the aqueous equilibrium [Hg(C2H5NO2)(OH)(H2O)]⁺ ⇌ [Hg(C2H4NO2)(OH)] + H2O + H⁺, ligand, in any protonation state: glycinate
functional: PBE0-D3(BJ)/SMD//B3LYP-D4 with 12 explicit outer waters
remark: the same calculation in ωB97M-V/SMD missed its lab check; the method's mean absolute error on like measurements is 2.2 log units
acid ionization constant (pK_a) at 25 °C: 1.2